First-principles data

ZrTi2WC4 (C2/m) was studied in r²SCAN, where its electronic density of states near the Fermi level (within about 0.4 eV) equals 0.298 states/eV per atom, its isotropic shear modulus μ (Hill approximation) equals 202.9 GPa, its Young's modulus (Voigt–Reuss–Hill average) equals 490.1 GPa, its Voigt-Reuss-Hill Poisson ratio ν_VRH equals 0.208, its aggregate compressional wave velocity V_P equals 8.281 km s⁻¹ and its isotropic aggregate V_S equals 5.028 km s⁻¹.
A neutral Ca vacancy in Ca2Ga5Al3 (P-4m2) (30-atom cell) was studied in PBEsol, where its electronic density of states near the Fermi level (within about 0.4 eV) equals 0.283 states/eV per atom.
Within r²SCAN, Al-site Ni in Fe2CoAl4 (I4/mmm) (1 of 16 replaced) (remark: doubtful: the average over energy may be far from the value at the Fermi level itself, and can even change the other way) is found to have an electronic density of states near the Fermi level (within about 0.4 eV) of 0.843 states/eV per atom.
Within HSE06, P-site As in Ti8C3P2N3 (P-3m1) (doped with 12.5% arsenic) is found to have an electronic density of states near the Fermi level (within about 0.4 eV) of 0.243 states/eV per atom.